Simulation summary

## clean β-Si₃N₄(10-10) surface, Cl atom (bonded to Si of the surface; one of 2 alike) of reacted SiCl4 (split into Cl2Si (on N) and 2 × Cl (on Si)), coverage = 0.76/nm2
r2SCAN ΔSCF on r2SCAN+rVV10 geometries results
remark: its lab check passed, but had no case like this; other products may be lower
core-level Cl 2p3/2 binding energy (from the vacuum level of the adsorbate-free surface, calibrated to one measured line): 205.26 eV

## bare GaAs(110), Cl atom (bonded to Ga of the surface) of reacted Si2Cl6 (split into Cl5Si2 (on As) and Cl (on Ga)), coverage 0.74 per nm²
r2SCAN ΔSCF on r2SCAN+rVV10 geometries results
remark: its lab check passed, but had no case like this; other products may be lower
core-level Cl 2p3/2 binding energy (from the vacuum level of the adsorbate-free surface, calibrated to one measured line): 202.92 eV

## bare m-HfO₂(-111) surface, Cl atom (bonded to Mo; 4.0 Å above the adsorbate-free surface's top heavy atom) of intact adsorbed MoOCl4, coverage = 0.76/nm2
HSE06 ΔSCF on r2SCAN+rVV10 geometries results
remark: its lab check passed, but had no case like this; less sure, as electrons probably drifted into a level that the hole pulls down
core-level Cl 2p3/2 binding energy (from the vacuum level of the adsorbate-free surface, calibrated to one measured line): 203.92 eV

## pristine α-Al₂O₃(0001), Cl atom (bonded to Al of the surface; one of 2 alike) of reacted SiCl2 (split into Si (on O) and 2 × Cl (on Al)), coverage = 0.73/nm2
HSE06 ΔSCF on r2SCAN+rVV10 geometries results
remark: its lab check passed, but had no case like this; other products may be lower
core-level Cl 2p3/2 binding energy (from the vacuum level of the adsorbate-free surface, calibrated to one measured line): 202.91 eV

## uncovered (111) face of CoSi₂ with a terminal silicon–cobalt–silicon trilayer, Cl atom (bonded to Si and Co of the surface; one of 2 alike) of intact adsorbed SnCl4, coverage = 0.91/nm2
r2SCAN ΔSCF on r2SCAN+rVV10 geometries results
remark: its lab check passed, but had no case like this; partly dissociated, with a bond stretched by over 18%; at best metastable, as a reacted form is lower
core-level Cl 2p3/2 binding energy (from the Fermi level, calibrated to one measured line): 198.84 eV

## clean Pt(111), Cl atom (in BCl2; bonded to B) of the adsorbed product of the step BCl3 → BCl2* + Cl*, coverage = 0.94/nm2
RPBE ΔSCF on r2SCAN+rVV10 geometries results
remark: its lab check passed, but had no case like this; the program warned about the relaxation's electronic state; the product may have lower forms
core-level Cl 2p3/2 binding energy (from the Fermi level, calibrated to one measured line): 198.42 eV

## zinc-blende ZnS(110), with one H2S for each top Zn, a third of them split into SH and H, Cl atom (in Cl3Ti; bonded to Ti; one of 3 alike) of the adsorbed product of the step S-H* + TiCl4 → S-TiCl3* + HCl, coverage 0.82 per nm²
HSE06 ΔSCF on r2SCAN+rVV10 geometries results
remark: its lab check passed, but had no case like this; the surface is metastable, as it has a lower form; the product may have lower forms
core-level Cl 2p3/2 binding energy (from the vacuum level of the adsorbate-free surface, calibrated to one measured line): 203.93 eV

## clean Pd(111), Cl atom (in ClSi; bonded to Si) of reacted Si2Cl6 (split into Cl3Si (on Pd), 2 × Cl (on Pd) and ClSi (on Pd)), coverage = 0.95/nm2
RPBE ΔSCF on r2SCAN+rVV10 geometries results
remark: its lab check passed, but had no case like this; other products may be lower
core-level Cl 2p3/2 binding energy (from the Fermi level, calibrated to one measured line): 199.09 eV